DFT results

compound	space group	case	functional	remark	result
TaRh2Al	P4/mmm	-	LDA	-	elastic stiffness constant C<sub>13</sub> 182.3 GPa; elastic stiffness constant C<sub>33</sub> 373.3 GPa; elastic stiffness constant C<sub>44</sub> 139.6 GPa; Poisson's ratio (Hill) 0.292; polycrystalline P-wave velocity 5.762 km s⁻¹; transverse sound velocity v<sub>t</sub> of the polycrystalline aggregate 3.125 km s⁻¹
triclinic C4 Ge1 Pb2 Si2 Sn1	P1, no. 1	+0.5% uniaxial strain parallel to [001]	GGA-PBEsol	without LO-TO splitting	highest phonon wavenumber at q = 0 (without LO–TO splitting) 728 cm⁻¹
WHfSe3Te	P3m1	on the lattice of WTiSe3Te	rVV10	-	electronic DOS in a window of about ±0.4 eV centered on the Fermi energy 0.391 states/eV per atom
tetragonal Cu2 Sr1 Te2	I4/mmm, no. 139	-2.4% uniaxial strain parallel to [100]	HSE12s+SOC	-	theoretical VBM–CBM gap 1.03 eV
orthorhombic In1 Sn2	Pnnm, no. 58	-	r²SCAN	doubtful: it relaxed to a cell whose proportions differ from the given one's by over 8%	theoretical VBM–CBM gap 0.00 eV
monoclinic Ga1 In3 P2 Sb2	Cm, no. 8	-	GGA-PBEsol	-	V/N 28.2 Å3/atom
Rb3At2IBr3Cl3	Cm	-	r²SCAN	-	E<sub>f</sub> -1.30 eV per atom
tetragonal Cd1 Mg1 N2 Sr1	I4mm, no. 107	-	r²SCAN	-	lowest zone-center optical phonon frequency (negative if imaginary) -201.6 cm⁻¹
Ca2Co2BSi	Immm	-3% biaxial strain in the (100) plane	HSE	-	theoretical VBM–CBM gap 0.00 eV
Ca2ScNbO6	Fm-3m	-	BEEF-vdW	without LO-TO splitting	highest phonon wavenumber at q = 0 (without LO–TO splitting) 857 cm⁻¹
monoclinic Sc2 Te3	C2/c, no. 15	-	HSE	-	E<sub>f</sub> -1.42 eV per atom
MoPt2-type WPt<sub>2</sub>	-	-2.25% uniaxial strain parallel to [100]	r2SCAN+SOC	doubtful	E<sub>strained</sub> − E<sub>unstrained</sub> 10.37 meV/atom